TaSn2 (I4/mcm), (101) surface, 8.6 Å film
functional: r2SCAN
surface formation energy: 1.1 J m⁻²

TaRuAu (I4mm)
functional: r2SCAN
a-axis length: 3.310 angstrom
lattice parameter c: 8.939 angstrom
volumetric mass density: 16.24 g/cm³
average nearest-neighbour interatomic distance: 2.699 angstrom
min. internuclear distance: 2.641 angstrom

Mg4Au2Ag3 (P-3m1, trigonal), Hg_{Ag} center (14-fold site), 1 in 12
functional: HSE06
substitutional energy: -0.1 eV

YTi2Rh2 (I4/mmm), neutral Ti-on-Rh antisite, 25-atom cell, from the pure elements
functional: PET-OMat-S (machine-learned potential)
ΔE_f: 2.8 eV

SrRuP2O8 (C2/m, monoclinic)
functional: PBEsol
formation enthalpy: -2.2 eV/atom

MnRh6Al5 (Cmmm, orthorhombic), (010) slab, 6.3 Å film
functional: PBEsol
work function φ: 4.9 eV

Mn2Co4Au2N (I4/mmm)
functional: LDA
density of states within about 0.4 eV of the Fermi energy: 1.002 states/eV per atom
spin polarization near the Fermi level: -9.14 %
largest atomic spin magnetic moment: 2.657 Bohr magnetons

Cs3F2Cl (P-3m1, trigonal), (10-10) slab, 3.8 Å film
functional: r2SCAN+rVV10
surface formation energy: 0.3 J m⁻²

W4Mn (I4/m, tetragonal), (100) slab, 10.3 Å film
functional: r2SCAN+rVV10
net magnetization: 0.6 μB/atom

Sc3AgAl3Ge2 (P-62m, hexagonal)
functional: BLYP
density of states within about 0.2 eV of the Fermi energy: 0.575 states/eV per atom

Ga4P2AsSb (P2221), Te substituting for As, 1 in 4
functional: TM
remark: doubtful: it includes the strain energy of another functional's geometry
substitutional energy: 1.0 eV

Mo4Se5Te3 (Cm), S substituting for Se (site 1 of 5), 20% S
functional: HSE06+D3(BJ)
theoretical largest energy gap near the Fermi level: 1.148 eV
theoretical HOMO-LUMO gap: 1.148 eV